Computed values

crystal & space group & case & functional & remark & result \\
\hline
RuRh2Co & #123 & - & PBEsol & - & electronic DOS in a window of about ±0.2 eV centered on the Fermi energy 1.162 states/eV per atom; mean Fermi velocity ⟨vF⟩ 3.975 10⁵ m/s; spin polarization near the Fermi level -21.50 %; GH 169.6 GPa; E_Hill 423.0 GPa; elastic constant C11 535.5 GPa \\
LiSr2Fe2N3 & C2/c & neutral N vacancy (6-fold site), 32-atom cell & HSE06 & - & net μ_spin per cell 0.999 μ_B; maximum site-projected spin moment 2.995 μ_B \\
ordered HfS1.4Se0.6 & #8 & - & r2SCAN+D3(BJ) & - & E_form -1.79 eV per atom \\
TaMo3 & #123 & - & r²SCAN & - & electronic DOS in a window of about ±0.4 eV centered on the Fermi energy 0.503 states/eV per atom \\
BaAs2Te2Se6 & #2 & (110) surface plane, 13.0 Å thick layer & HSEsol & - & theoretical bandgap 1.47 eV \\
In2STe2 & #44 & (100) surface plane, 8.7 Å thick layer & r2SCAN+D4 & - & surface energy σ 0.41 J/m^2 \\
Ge2SnCl8 & C2/m & - & HSE06 & doubtful: it includes the strain energy of another functional's geometry & E_form -0.84 eV per atom \\
Ca2TiO4 & #70 & neutral Ti vacancy, 28-atom supercell, elemental reference states & LDA & doubtful: it includes the strain energy of another functional's geometry & ΔEf 16.12 eV \\